Simulation summary

crystal & space group & case & method & theoretical VBM–CBM gap [eV] \\
\hline
PbIn$_2$F$_4$ & I4/mmm & nanosheet, 1-layer & hybrid DFT (HSE06) & 3.35 \\